Computed values

Hf9 Nb1 O3 Ta2 in P-3m1, no. 164, -0.75% uniaxial strain along [0001] by DFT-r2SCAN -> DOS near E_F (about ±0.4 eV) 0.541 states/eV per atom, ΔE vs. the undeformed cell 0.960 meV/atom, σ (uniaxial, tension positive) -2.199 GPa